crystal & symmetry & system & measured & functional & remark & result \\
\hline
IGZO & P2/m & Al$_{Zn}$-Va$_{Zn}$ associate, Ga and Zn ordered in rows, charge 0, spin 1/2, about C1 symmetry, nucleus: Zn with 4 O at 1.97 to 2.00 Å, 2.0 Å from the atom with the most spin & - & DD-PBE0 on HSE06 geometries & this charge is never the stable one & ⁶⁷Zn electric quadrupole coupling e²qQ/h 10.3 MHz; Voronoi atomic spin population ρ 0.001 electrons \\
quartz (silicon dioxide) & P3$_2$21 & B$_{Si}$-Ga$_{Si}$ associate, charge -1, spin 1/2, about C1 symmetry, nucleus: Si with 4 O at 1.60 to 1.62 Å, 3.56 Å from the atom with the most spin & - & HSE06 hybrid DFT & - & Voronoi atomic spin population ρ 0.001 electrons; integrated d spin density inside the atomic PAW sphere 0.001 electrons \\
hydroxylated m-HfO$_2$($\bar{1}$11) surface (OH coverage: 2.3 nm⁻² terminal, 2.3 nm⁻² bridging) & - & band of the skeletal bend at Hf bonded to F and six O (mixed with the Hf-O stretch of OH bonded to two Hf; skeletal bend at OH bonded to two Hf; the 4th highest in wavenumber of 4 such; one mode per cell) at the reacting site after the step O-H* + WF6 → O-WF5* + HF, 1.3 nm² supercell & - & DFT (PBEsol) & such values missed their lab check in r2SCAN+rVV10; the product may have lower forms; less sure, as it couples to atoms that were held & ω$_{harm}$ 434 1/cm \\
MoO(OH)I$_2$* → MoOI$_2$* + OH* on Mo(110) & - & - & - & harmonic transition-state theory on rev-vdW-DF2 & this method missed its lab check on barriers; further bonds break past the saddle & log₁₀ of the forward rate constant k$_f$ (s⁻¹) at 200 °C 8.1; log₁₀ of the forward rate constant k$_f$ (s⁻¹) at 300 °C 8.9; log₁₀ of the forward rate constant k$_f$ (s⁻¹) at 400 °C 9.5; log10(k$_{rev}$/s⁻¹) at 300 °C, per site at unit coverages 6.9 \\
tantalum monocarbide & Fm$\bar{3}$m & - & formation enthalpy = -142.7 kJ/mol (cubic, 298 K) & RPBE on rescaled r2SCAN geometries & - & E$_f$ -0.64 eV per atom \\
reaction Al(CH3CH(CH2)CH3)2(CH2CHCH2)* → Al(CH3CH(CH2)CH3)2* + CH2CHCH2* on Al/Rh-terminated RhAl(110) & - & - & - & harmonic transition-state theory on rev-vdW-DF2 & this method missed its lab check on barriers; the barrier may be far too high, as the path may not begin at the reactant's lowest pose; the path may not begin at the reactant's pose; no saddle was found on the path & log10(k$_{rev}$/s⁻¹) at 300 °C, per site at unit coverages 4.6; log10 of the reaction probability per gas-surface collision at 300 °C 0.0 \\
Si(100)-(2×1), with one OH and one H on each dimer, and every OH on the same side of the row & - & O atom (in C5H8O2; bonded to C, and to Si of the surface; accepting an H bond from O) of reacted acetylacetone (enol) (inserted into a surface Si-Si bond), coverage 0.85 per nm² & - & PBEsol ΔSCF on r2SCAN+rVV10 geometries & other products may be lower & O 1s core-electron binding energy (CEBE) from the adsorbate-free substrate's vacuum level on a scale anchored to one measured line 536.43 eV \\
vacancy-compensated Cd-doped Pca2₁ Hf$_{0.5}$Zr$_{0.5}$O$_2$, Cd on 9.38% of cation sites and vacancies on 4.69% of O sites & - & stress-free, single Zr$_{15}$Hf$_{14}$Cd$_3$O$_{61}$ special quasirandom structure, collective polarization reversal through the Pbcm intermediate with oxygen crossing the cation planes & - & r2SCAN meta-GGA & not checked against measurements; the polar phase is strongly distorted; a more distorted form of the stress-free polar phase is lower & transition-state energy for polarization switching, relative to the initial polar state 189.4 meV per formula unit; energy of the polarization-reversed state with respect to the starting state, for a fixed dopant arrangement 50.9 meV per formula unit; P$_s$ along c (ΔP/2) 72.4 μC/cm2 \\
bare Ru(0001) & - & methoxo(methyl)bis(methylcyclopentadienyl)hafnium adsorbed on a full inhibitor layer of pyridine (bound by pyridine → pyridine*; 2.5 per nm²), less one molecule per cell,, 1.57 nm² cell & - & optB88-vdW//r2SCAN+rVV10 & not checked against measurements & adsorption energy for molecular (undissociated) adsorption, negative if favorable -1.23 eV \\
amorphous Al$_2$O$_3$ surface bearing 7.2 OH groups per nm² & - & reaction O-H* + MoCl5 → O-MoCl4* + HCl at a full inhibitor layer of butylsilane (bound by SiH3(nBu) + H* → SiC4H11* + H2; 2.7 per nm²), 1.11 nm² surface unit cell & - & r2SCAN+rVV10 & not checked against measurements; one patch of a glass that a learned potential made; the separated products may be too high; the slab has a lower form & E(separated products) − E(separated reactants) -0.28 eV \\
the gas-phase dissociation PtMe2 → PtMe + CH3 & - & - & - & B2GP-PLYP-D3(BJ)//ωB97X-D3(BJ) & not checked against measurements; includes a large, rough spin-orbit shift & ΔE$_{diss}$(0 K) 2.77 eV \\